First-principles data

* NaLiH₄N₂ in Fdd2, no. 43: HSE06@PBE calculated energy gap 3.60 eV
* KNa₅Sb₂ in P3m1, no. 156: rev-vdW-DF2 (remark: doubtful: it includes the strain energy of another functional's geometry) formation energy -0.45 eV per atom
* CdCuS₂ in P3m1, no. 156, (112̄0) face, 7.6 Å thin film: GGA-PBEsol electronic density of states near the Fermi level (within about 0.2 eV) 0.504 states/eV per atom
* Ti₄PdPt₃Si₄ in P4̄3m, no. 215: GGA-PBEsol (remark: doubtful) hole effective mass mh* harmonically averaged over directions 0.801 m_e
* SnTe (tin(II) telluride) in I4/mmm, no. 139, at a (001) biaxial strain of +1%: GGA-PBEsol cell length a 4.485 Å, unit-cell parameter c 6.270 Å
* rhombohedral antimony in R3̄m, no. 166, (0001) face, 11.1 Å thin film: PBE+D3(BJ) (remark: doubtful) electronic density of states near the Fermi level (within about 0.2 eV) 0.066 states/eV per atom
* MgScPtSi in P6₃mc, no. 186, (101̄0) face, 3.7 Å thin film: GGA-PBEsol electronic density of states near the Fermi level (within about 0.2 eV) 1.088 states/eV per atom
* Ce₂NAs, slab cut parallel to the (112̄0) plane, film thickness ~8 Å, plane indexed on the ordered lattice: r²SCAN electronic density of states near the Fermi level (within about 0.2 eV) 2.437 states/eV per atom
* FeCo₃ in P4/mmm, no. 123: GGA-PBE electronic density of states near the Fermi level (within about 0.2 eV) 1.040 states/eV per atom, Fermi-surface average of vF 3.120 10⁵ m/s, spin polarization near EF -70.71 %, maximum site-projected spin moment 2.697 Bohr magnetons
* CdCl2-type cobalt(II) chloride, 2D sheet, 3 ML: HSE03 maximum site-projected spin moment 2.686 Bohr magnetons
* Bi₂Sb₂SeTe₅, 2D sheet: PBE0@PBE (remark: doubtful) EA 4.12 eV
* NbAsO5 in P4/nmm: GGA-PBE V/N 13.6 Å³ per atom